Calculated properties

Crystal & Case & Functional & Remark & Shortest bond from adsorbate O to surface Zr [Å] & Largest Mo-C bond length change, adsorbed minus free molecule [Å] & Largest C-O bond length change, adsorbed minus free molecule [Å] \\
\hline
Mo(CO)6 on fluorinated monoclinic ZrO2(-111) with 18.0 F/nm² & associative (non-dissociative) adsorption at 0.75 nm⁻² & r2SCAN+rVV10 & the surface is metastable, as it has a lower form; a bond of the surface opens & 2.49 & -0.060 & 0.021 \\